Simulation summary

crystal  symmetry  method  V/N [Å^3/atom]
WPd3  I4/mmm  r²SCAN  14.8
DyHfF7  P2_1  r²SCAN  15.3